{"compound": "AlLaP2O6", "space_group": "R-3m, #166", "system": "at 10 GPa", "method": "PBEsol+D3", "calculated Eg (direct) [eV]": 3.010}
{"compound": "NbCrN", "space_group": "P4/nmm", "system": "+0.5% uniaxial strain along [110]", "method": "GGA-PBEsol", "density of states within about 0.2 eV of the Fermi energy [states/eV per atom]": 0.385, "E_strain [meV atom⁻¹]": 0.511, "uniaxial stress (tension positive) [GPa]": 3.255}
{"compound": "V3Ga3Al2 intermetallic", "space_group": "Pmmm, #47", "method": "GGA-PBEsol", "density of states within about 0.2 eV of the Fermi energy [states/eV per atom]": 0.780, "Voigt–Reuss–Hill shear modulus [GPa]": 71.04, "VRH-averaged elastic modulus E [GPa]": 182.6, "Poisson's ratio from the Hill-averaged bulk and shear moduli": 0.285, "speed of sound (longitudinal, polycrystalline) [km/s]": 6.188, "shear sound speed (polycrystalline) [km/s]": 3.391}
{"compound": "MoRh8 intermetallic", "space_group": "I4/mmm, #139", "system": "-2% biaxial strain in the (001) plane", "method": "GGA-PBEsol", "density of states within about 0.2 eV of the Fermi energy [states/eV per atom]": 1.004, "E_strain [meV atom⁻¹]": 17.55, "mean in-plane stress σ∥ (positive = tensile) [GPa]": -10.27}
{"compound": "VCu7", "space_group": "Fm-3m", "method": "vdW-DF2", "remark": "doubtful: it includes the strain energy of another functional's geometry", "E_form [eV/atom]": 0.19}
{"compound": "wurtzite ZnSe", "space_group": "P63mc", "system": "-2.25% uniaxial strain along [1-100], other dimensions held", "method": "MGGAC", "electron effective mass [m0]": 0.17, "experimental value": "unstrained ZnSe (cubic, F-43m): electron mass 0.17 m_e"}
{"compound": "MgPbZn4Te6 (magnesium lead zinc telluride)", "space_group": "P3m1, #156", "method": "GGA-PBEsol", "cell volume per atom [A^3/atom]": 31.1}
{"compound": "Ag2MnGaSe4 (silver manganese gallium selenide)", "space_group": "C2, #5", "method": "GGA-PBEsol", "net magnetic moment μ [μB per atom]": 0.50}